hydroxylated monoclinic ZrO2(-111) surface (4.5 bridging OH/nm²), surface Zr atom (bonded to 6 O, and to Cl of the adsorbate; 1.7 Å below the adsorbate-free surface's top heavy atom) beside reacted HCl (split into Cl (on Zr) and H (on O)), surface coverage 0.75 nm⁻²; PBEsol ΔSCF on r2SCAN+rVV10 geometries (remark: its lab check passed, but had no case like this; other products may be lower; less sure for a transition metal in a compound); Zr 3d5/2 core-level shift with respect to the substrate line: 0.12 eV